DFT results

DD-r²SCAN gives an Al substitutional on Ga neighboring F at an interstitial site in InGaZnO4 in P2/m (ordered cation arrangement, net magnetization 2 μB (q = +1), 1 μB (q = 0)) (remark: the same atoms are lower as another defect; from an extrapolated curve; such barriers missed their lab check, and real ones can be far lower) a classical activation energy for electron capture at charge +1, from the CC diagram of 0.49 eV, an activation barrier for capture of an electron at charge +1, Marcus model of 0.55 eV, a classical barrier for hole capture at charge state 0 (configuration-coordinate diagram) of 0.01 eV and a Marcus hole-capture barrier, q = 0 of 0.01 eV.
DD-r²SCAN gives a F substitutional on O neighboring a Ti substitutional on Hf in monoclinic HfO2 (O site with Hf coordination number 3 and average bond distance 2.08 Å, supercell moment 0 μB for charge +1, 1 μB for charge 0, metastable atomic arrangement for charge 0) (remark: such barriers missed their lab check, and real ones can be far lower) a classical activation energy for electron capture at charge +1, from the CC diagram of 0.69 eV and an activation barrier for capture of an electron at charge +1, Marcus model of 0.70 eV.